DFT results

Calculations on Au3Ag2 (I4/mmm) with DFT-LDA (remark: doubtful: it includes the strain energy of another functional's geometry) yield an E_form of -0.03 eV per atom. Calculations on Na2LaBiTe2S2 (P2/m) with DFT (PBEsol) yield an E_form of -1.10 eV per atom.